First-principles data

formula  symmetry  case  theory  remark  result
monoclinic hafnium oxide  P2₁/c, no. 14  indium–nitrogen defect pair (In_Hf–N_O), charge -1, spin 1/2, on the O site with 3 Hf at a mean 2.08 Å, about C1 symmetry, nucleus: O with 4 Hf at 2.13 to 2.25 Å, 2.94 Å from the atom with the most spin  r2SCAN on HSE06 geometries  this charge is never the stable one; in a test radical the isotropic part was over 25% off the all-electron value  isotropic ¹⁷O hyperfine coupling a -6.59 MHz; axial ¹⁷O hyperfine coupling b (A∥ = a + 2b) -2.82 MHz
alpha-alumina  -  hafnium–magnesium defect pair (Hf_Al–Mg_Al), charge +1, spin 1/2, about C1 symmetry, nucleus: O with 4 Al at 1.89 to 2.07 Å, 2.37 Å from the atom with the most spin  HSE06  -  isotropic ¹⁷O hyperfine coupling a -37.9 MHz; axial ¹⁷O hyperfine coupling b (A∥ = a + 2b) -49.8 MHz; quadrupole coupling eQVzz/h of ¹⁷O -3.53 MHz; field-gradient asymmetry η 0.40; net spin on the atom (in its Voronoi cell) 0.296 electrons; net s spin on the atom (in its PAW sphere) 0.007 electrons
HfZrO4  Pc  Y on Zr's site next to a vacancy of O, polar orthorhombic phase, Hf and Zr in alternate (001) planes, charge +2, spin 1/2, on the O site with 1 Hf and 2 Zr at a mean 2.11 Å, about C1 symmetry, nucleus: O with 2 Hf at 2.06 to 2.34 Å, 1 Zr at 2.18 Å and 1 O at 2.30 Å, 2.3 Å from the atom with the most spin  PBEsol on HSE06 geometries  -  isotropic ¹⁷O hyperfine coupling a -27.0 MHz; axial ¹⁷O hyperfine coupling b (A∥ = a + 2b) -54.7 MHz; quadrupole coupling eQVzz/h of ¹⁷O -5.24 MHz; net spin on the atom (in its Voronoi cell) 0.354 electrons
monoclinic zirconia  P2₁/c, no. 14  substitutional scandium impurity at the zirconium site (Sc_Zr), charge 0, spin 1/2, about C1 symmetry, nucleus: O with 2 Zr at 2.17 to 2.26 Å and 1 Sc at 2.20 Å, with the most spin  r2SCAN on HSE06 geometries  a lower, rearranged state exists; in a test radical the isotropic part was over 25% off the all-electron value  isotropic ¹⁷O hyperfine coupling a -83.3 MHz; axial ¹⁷O hyperfine coupling b (A∥ = a + 2b) -108 MHz